Simulation summary

Q: What does RPBE give for BePd₃ (Cmcm, #63) (remark: not checked against measurements)?
A: The λ is 0.140, the λ_tr along the a axis is 0.127, the λ_tr (∥ b) is 0.135, the λ_tr along the c axis is 0.150 and the logarithmically averaged phonon energy ħω_log is 13.3 meV.